Calculated properties

1. RhNaRb2Cl6(10-10) slab in P-3m1, 12.0 Å film: r2SCAN electron affinity χ 3.5 eV
2. TiCl2 (titanium dichloride) in Fmm2, 2D slab, 1 layer: HSE06+D3 electron affinity χ 3.0 eV
3. PbO2 (lead(IV) oxide) in Pnnm, (100) facet, 12.5 Å film: SCAN+rVV10 electron affinity χ 7.6 eV
4. Ba2NH (barium nitride hydride) in P-3m1, (11-20) facet, 5.8 Å film: PBEsol electron affinity χ 1.3 eV
5. KScO2 in P63/mmc, (11-20) surface, 6.4 Å film: HSE06 electron affinity χ 0.7 eV
6. Bi2MgBa2(100) slab in Cmc2_1, 9.9 Å film: HSE06 electron affinity χ 2.9 eV
7. Sb2S3 (antimony(III) sulfide) in P2_1/m, 2D slab, 1 layer: rVV10 electron affinity χ 4.3 eV
8. Sc2Te3 in R-3c, (0001) surface, 6.6 Å film: HSE06 electron affinity χ 3.8 eV
9. In4NP3, (11-20) thin film, about 10 Å thick, with As for the outermost P: LDA electron affinity χ 4.6 eV
10. Cr2O3, (010) film, about 8 Å thick: HSE06 (remark: not the ground state) electron affinity χ 2.8 eV
11. ordered Hf0.75Zr0.25S2, S-site Se (next to 2 Hf and 1 Zr) in a sheet, 1 in 24: N12-SX electron affinity χ 4.9 eV
12. ReMoTaSe6 in Cm, 2D slab, 1 layer: HSE06+D3 electron affinity χ 4.0 eV
13. GaCd2AgS4(100) slab in I-42m, 14.4 Å film: HSE06 electron affinity χ 4.9 eV
14. ordered Ga0.4Al0.6As(010) slab in Cm, 4.0 Å film: r²SCAN+D3(BJ) electron affinity χ 3.6 eV
15. HgAg2SI2(100) slab in Cmc2_1, 6.8 Å film: PBEsol electron affinity χ 4.1 eV
16. MgPbSnSe3 in P3m1, (11-20) surface, 4.1 Å film: TASK electron affinity χ 2.1 eV
17. rocksalt zinc(II) oxide(110) slab, 9.1 Å film: r2SCAN electron affinity χ 4.8 eV [experiment: ZnO (wurtzite, P63mc): electron affinity 4.35 eV]
18. VMgN2(11-20) slab in R-3m, 4.3 Å film: r2SCAN electron affinity χ 3.7 eV
19. TiHf2Se6, 2D slab: TASK electron affinity χ 5.0 eV
20. Tl3SeF(100) slab in P2_1/m, 15.2 Å film: MS0 electron affinity χ 3.0 eV
21. SnAs (tin arsenide), 2D slab: r2SCAN electron affinity χ 4.1 eV
22. AgBO2 (silver metaborate) in I-42d, (110) facet, 14.8 Å film: PBEsol electron affinity χ 4.5 eV
23. Ca2NH (calcium nitride hydride) in Fd-3m, (110) facet, 8.8 Å film: HSE12s electron affinity χ 1.2 eV
24. AgScSrTe3(001) slab in P2_1/m, 9.5 Å film: AM05 electron affinity χ 4.0 eV